First-principles data

formula, space group, functional, result
HgBe4Se4Te, #44, vdW-DF3-opt2, average volume per atom 20.4 A^3/atom
Ba2HfTiRh2As4, #21, r²SCAN+SOC, ΔEf -1.12 eV atom⁻¹
KLi2As, #166, GGA-PBEsol, "lowest ω_opt(Γ) (< 0 if imaginary) 65.73 cm-1; κl,avg (300 K) 1.922 W/mK; κph(300 K) perpendicular to the c axis 2.454 W/mK; lattice thermal conductivity in the c direction at 300 K 0.859 W/mK; isotropic average of the lattice thermal conductivity tensor at 300 K in the absence of isotopic disorder 1.954 W/mK"
HfMnFe6Al4, #12, rMS-RPBEl, net magnetic moment μ 0.38 μB/atom